First-principles data

Calculations on InAlNSb (space group P3m1) with PBEsol yield an a-axis length of 3.877 angstrom, a cell length c of 6.566 angstrom, a ρ$_{calc}$ of 5.393 g/cc, an average nearest-neighbor distance of 2.157 angstrom and a shortest nearest-neighbor distance of 1.863 angstrom. With PBE, we obtain for RuCuAl$_4$ (space group P4/nmm) a bulk elastic modulus of 106 GPa. With r²SCAN, we obtain for TiSiO4 (space group Pnc2) a calculated largest eigenvalue gap in the neighborhood of the Fermi level of 2.635 eV and a calculated energy gap between occupied and unoccupied states of 2.635 eV. Measurements on bulk GeO2 (hexagonal, quartz type, P3121) find a band gap of 6.6 eV. Calculations on hexagonal GeO$_2$(0001) surface (9.5 Å film) with HSE06@PBE yield a calculated direct gap E$_g$,dir of 5.463 eV. With PBE0@PBE, we obtain for a nanosheet of In$_2$SeS (space group R3m) (3 layers) a calculated direct gap E$_g$,dir of 2.185 eV. Calculations on Ca$_2$TiGeO$_6$ (space group P4/mmm) with PBEsol yield an a-axis length of 3.810 angstrom, a cell length c of 7.529 angstrom, a ρ$_{calc}$ of 4.508 g/cc, an average nearest-neighbor distance of 2.032 angstrom and a mean separation ⟨d⟩ between germanium and its 6 closest neighbors of 1.882 angstrom. Calculations on a neutral H interstitial in Nb2SSe3 (space group P-6m2) (36-atom cell, from the pure elements) with LDA (remark: doubtful: it includes the strain energy of another functional's geometry) yield a formation energy of -0.97 eV. With PBE+D3, we obtain for Cd4TeSe2S (space group P-42m) a hole eff. mass (directional harmonic avg.) of 0.157 m₀. With PBE, we obtain for Ti substituting for Sc (site 2 of 2) in Sc3AlN4 (space group I4/mmm) (1 in 12) an a-axis length of 4.427 angstrom, a cell length c of 8.757 angstrom, an average bond length at the dopant site (6 nearest neighbors) of 2.167 angstrom and a lattice volume change on a per-atom basis of -1.458 %. With MACE-MPA-0 (machine-learned potential), we obtain for InGa$_3$As$_3$Sb (space group Cm) a modulus of rigidity (Hill average) of 25.70 GPa, a polycrystalline Young's modulus (Hill) of 66.24 GPa, a Hill-averaged Poisson ratio of 0.289, a hardness (Vickers, empirical estimate) of 3.881 GPa, a longitudinal wave speed c$_L$ in a polycrystal of 4.072 km s⁻¹ and a transverse wave speed c$_T$ in a polycrystalline solid of 2.219 km s⁻¹. With r²SCAN, we obtain for a neutral v$_\text{S}$ center (site 2 of 3) in TiSnS$_3$Se (space group P3m1) (under +1.6% of biaxial strain in the (0001) plane, 24-atom cell, from the pure elements) (remark: doubtful: it includes the strain energy of another functional's geometry) a formation energy of 2.60 eV. With SevenNet-0 (machine-learned potential), we obtain for a Ta$_\text{Zr}$ center in Zr$_2$TiSe$_6$ (space group C2/m) (1 in 6) (remark: doubtful: it includes the strain energy of another functional's geometry) a substitution energy of 1.55 eV. With HSE06, we obtain for In$_2$AlSbAs$_2$(11$\bar{2}$0) surface (space group P3m1) (6.6 Å film) an electron affinity of 4.37 eV. With rev-vdW-DF2, we obtain for a neutral v$_\text{Ti}$ center in TiTaSi$_4$ (space group Amm2) (30-atom cell) an electronic density of states near the Fermi level (within about 0.4 eV) of 0.339 states/eV per atom. With MACE-MPA-0 (machine-learned potential), we obtain for Mg$_2$HgZnO$_4$ (space group Amm2) a volume per atom of 14.3 A^3/atom. With PBE, we obtain for GaSbSTe$_2$ (space group Imm2) (remark: doubtful: it includes the strain energy of another functional's geometry) a formation energy per atom of -0.03 eV/atom.